With ωB97X-D3(BJ), we obtain for gaseous Ti(tBu)Cl3⁻ (doublet, anion of: (tert-butyl)trichlorotitanium) a largest angle subtended at Ti by two Cl atoms of 115 °.